At the DFT-r2SCAN level, a Si atom occupying a Hf lattice site next to a Si atom occupying a Hf lattice site in monoclinic HfO2 in P21/c (total magnetic moment 0 μB for q = -2 and 1 μB for q = -3, metastable configuration at q = -2) (remark: a lower electronic state was found; one charge is never the lowest (negative U); the pair isn't bound at some charges; one charge would lose its carrier to a band; such energies were too low in their lab check) shows a vertical photoionization energy (electron release from charge -3) of 1.78 eV.